{"compound": "gas-phase reaction YCp3(NH2Me) → YCp3 + MeNH2", "method": "r²SCAN-D4//PBE0-D3(BJ)", "remark": "not checked against measurements", "bond dissociation enthalpy at 298 K [kJ/mol]": 83.1}
{"compound": "the gas-phase reaction SeMe → Se + Me", "method": "r²SCAN-D4//PBE0-D3(BJ)", "bond dissociation enthalpy at 298 K [kJ/mol]": 256.4}
{"compound": "gas-phase reaction AlH3(NH2Me) → AlH3 + MeNH2", "method": "ωB97M-V//PBE0-D3(BJ)", "remark": "this method missed its lab check", "bond dissociation enthalpy at 298 K [kJ/mol]": 127.3, "Gibbs energy of reaction at 298 K and 1 bar [kJ/mol]": 86, "Gibbs energy of reaction at 500 K and 1 bar [kJ/mol]": 57, "Gibbs energy of reaction at 700 K and 1 bar [kJ/mol]": 30}
{"compound": "gas-phase reaction P(OSiMe3)3 → P(OSiMe3)2 + OSiMe3", "method": "r²SCAN-D4//PBE0-D3(BJ)", "remark": "not checked against measurements", "bond dissociation enthalpy at 298 K [kJ/mol]": 428.1}
{"compound": "gas-phase reaction Rh(iPr-amd)3 → Rh(iPr-amd)2 + iPr-amd", "system": "iPr-amd: N,N'-diisopropylacetamidinato", "method": "ωB97M-V//PBE0-D3(BJ)", "remark": "not checked against measurements", "bond dissociation enthalpy at 298 K [kJ/mol]": 279.0, "Gibbs energy of reaction at 298 K and 1 bar [kJ/mol]": 199, "Gibbs energy of reaction at 500 K and 1 bar [kJ/mol]": 144, "Gibbs energy of reaction at 700 K and 1 bar [kJ/mol]": 89}
{"compound": "gas-phase reaction InH2(hmds) → InH2 + hmds", "system": "hmds: bis(trimethylsilyl)amido", "method": "r²SCAN-D4//PBE0-D3(BJ)", "remark": "not checked against measurements", "bond dissociation enthalpy at 298 K [kJ/mol]": 317.3}
{"compound": "gas-phase reaction HfF(OH)3 → HfF(OH)2 + OH", "method": "ωB97M-V//PBE0-D3(BJ)", "remark": "not checked against measurements", "bond dissociation enthalpy at 298 K [kJ/mol]": 544.7, "Gibbs energy of reaction at 298 K and 1 bar [kJ/mol]": 500, "Gibbs energy of reaction at 500 K and 1 bar [kJ/mol]": 471, "Gibbs energy of reaction at 700 K and 1 bar [kJ/mol]": 444}
{"compound": "the gas-phase reaction Sc(acnac)3 → Sc(acnac)2 + acnac", "system": "acnac: 4-methylamino-3-penten-2-onato", "method": "r²SCAN-D4//PBE0-D3(BJ)", "remark": "not checked against measurements; the functionals disagree widely", "bond dissociation enthalpy at 298 K [kJ/mol]": 401.1}
{"compound": "the gas-phase reaction SiCl(OMe)3 → SiCl(OMe)2 + OMe", "method": "PBE0-D3(BJ)", "remark": "not checked against measurements", "bond dissociation enthalpy at 298 K [kJ/mol]": 478.9, "reaction entropy at 298 K and 1 bar [J/(mol K)]": 186}
{"compound": "the gas-phase reaction SiH3(NEt2) → SiH2(NEt2) + H", "method": "ωB97M-V//PBE0-D3(BJ)", "bond dissociation enthalpy at 298 K [kJ/mol]": 373.9, "Gibbs energy of reaction at 298 K and 1 bar [kJ/mol]": 339, "Gibbs energy of reaction at 500 K and 1 bar [kJ/mol]": 314, "Gibbs energy of reaction at 700 K and 1 bar [kJ/mol]": 289}
{"compound": "the gas-phase reaction BH(NMe2)2 → BH(NMe2) + NMe2", "method": "ωB97M-V//PBE0-D3(BJ)", "remark": "not checked against measurements", "bond dissociation enthalpy at 298 K [kJ/mol]": 475.0, "Gibbs energy of reaction at 298 K and 1 bar [kJ/mol]": 417, "Gibbs energy of reaction at 500 K and 1 bar [kJ/mol]": 377, "Gibbs energy of reaction at 700 K and 1 bar [kJ/mol]": 338}
{"compound": "gas-phase reaction InH2I → InHI + H", "method": "ωB97M(2)//PBE0-D3(BJ)", "remark": "not checked against measurements", "bond dissociation enthalpy at 298 K [kJ/mol]": 287.0}